Computed values

r2SCAN run on MnCs2F6 (space group Fm-3m) finished: net magnetization = 0.33 μB per atom
PBE run on CaMnSe2 (space group I41/amd) finished: atomic volume = 23.1 Å³/atom